Simulation summary

When KAgSiO3 [C2/c] is calculated with PBEsol, the Si–neighbour distance averaged over the 5 closest atoms is 1.757 angstrom.
We ran LDA on InVC2(11-20) surface [R3m] (6.8 Å thin film) and found that its VBM depth below vacuum is 4.35 eV.